1. SrCa3Cd4Br16, 2D sheet: GGA-PBE mixing energy relative to isostructural CaCdBr4 and SrCdBr4 sheets 0.620 meV per atom